* Au$_2$Pd$_6$Re (space group C2/m), +1% biaxial strain parallel to (010): r2SCAN-L density of states within about 0.2 eV of the Fermi level 1.167 states/eV per atom
* C$_3$NbTi$_3$ (space group Cmcm): PBEsol energy of formation -0.80 eV/atom